First-principles data

Ir$_{2}$La$_{3}$Ge$_{7}$ (#65) / DFT (r2SCAN) / reflection dip wavelength λ$_{dip}$ 700 nm / reflectivity at the bottom of the spectral dip 52 %
Pd$_{5}$TaP (#123) / DFT (r2SCAN) / reflection dip wavelength λ$_{dip}$ 440 nm / reflectivity at the bottom of the spectral dip 48 %
Ba4MgIn2 (R-3m) / DFT (r2SCAN) / reflection dip wavelength λ$_{dip}$ 710 nm / reflectivity at the bottom of the spectral dip 38 %
Fe$_{3}$Ti$_{2}$Zr (#123) / DFT (r2SCAN) / reflection dip wavelength λ$_{dip}$ 440 nm / reflectivity at the bottom of the spectral dip 48 %
Al$_{6}$Zn$_{2}$Mg (#12) / DFT (r2SCAN) / reflection dip wavelength λ$_{dip}$ 700 nm / reflectivity at the bottom of the spectral dip 80 %
AlMg$_{3}$Sr$_{2}$ (#166) / DFT (r2SCAN) / reflection dip wavelength λ$_{dip}$ 390 nm / reflectivity at the bottom of the spectral dip 49 %
AlCo$_{4}$Mn$_{3}$ (#139) / DFT (r2SCAN) / reflection dip wavelength λ$_{dip}$ 720 nm / reflectivity at the bottom of the spectral dip 34 %
SrIr2Ga2 (Fddd) / DFT (r2SCAN) / reflection dip wavelength λ$_{dip}$ 660 nm / reflectivity at the bottom of the spectral dip 43 %
ZrTiRh (Imma) / DFT (r2SCAN) / reflection dip wavelength λ$_{dip}$ 420 nm / reflectivity at the bottom of the spectral dip 51 %
Zn$_{2}$Pd$_{3}$Hf$_{2}$ (#12) / DFT (r2SCAN) / reflection dip wavelength λ$_{dip}$ 420 nm / reflectivity at the bottom of the spectral dip 33 %
NiCoLaAs$_{2}$ (#129) / DFT (r2SCAN) / reflection dip wavelength λ$_{dip}$ 640 nm / reflectivity at the bottom of the spectral dip 43 %
Zr$_{5}$S$_{8}$ (#166) / DFT (r2SCAN) / reflection dip wavelength λ$_{dip}$ 610 nm / reflectivity at the bottom of the spectral dip 13 %
Sn$_{4}$As$_{2}$P (#121) / r2SCAN+rVV10 / reflection dip wavelength λ$_{dip}$ 550 nm / reflectivity at the bottom of the spectral dip 45 %
Cu$_{3}$AsO$_{4}$ (#215) / DFT (r2SCAN) / reflection dip wavelength λ$_{dip}$ 610 nm / reflectivity at the bottom of the spectral dip 16 %
GaY$_{4}$SiN (#63) / DFT (r2SCAN) / reflection dip wavelength λ$_{dip}$ 400 nm / reflectivity at the bottom of the spectral dip 35 %
GaPt$_{2}$Se$_{3}$ (#164) / r2SCAN+rVV10 / reflection dip wavelength λ$_{dip}$ 520 nm / reflectivity at the bottom of the spectral dip 49 %
YPt2GaAl (I-4m2) / DFT (r2SCAN) / reflection dip wavelength λ$_{dip}$ 430 nm / reflectivity at the bottom of the spectral dip 33 %
InPt$_{6}$Ba$_{2}$As (#166) / DFT (r2SCAN) / reflection dip wavelength λ$_{dip}$ 570 nm / reflectivity at the bottom of the spectral dip 47 %
Tl$_{3}$Ho$_{5}$ (#140) / DFT (r2SCAN) / reflection dip wavelength λ$_{dip}$ 470 nm / reflectivity at the bottom of the spectral dip 30 %
HfLa$_{2}$CaP$_{4}$ (#10) / DFT (r2SCAN) / reflection dip wavelength λ$_{dip}$ 450 nm / reflectivity at the bottom of the spectral dip 33 %
W$_{5}$V$_{6}$Ge (#71) / DFT (r2SCAN) / reflection dip wavelength λ$_{dip}$ 480 nm / reflectivity at the bottom of the spectral dip 52 %
Ni$_{2}$Sc$_{3}$ (#164) / DFT (r2SCAN) / reflection dip wavelength λ$_{dip}$ 480 nm / reflectivity at the bottom of the spectral dip 38 %
Ga$_{5}$Ba$_{5}$Si (#187) / DFT (r2SCAN) / reflection dip wavelength λ$_{dip}$ 470 nm / reflectivity at the bottom of the spectral dip 46 %
Y2RhPt5 (Pbam) / DFT (r2SCAN) / reflection dip wavelength λ$_{dip}$ 630 nm / reflectivity at the bottom of the spectral dip 44 %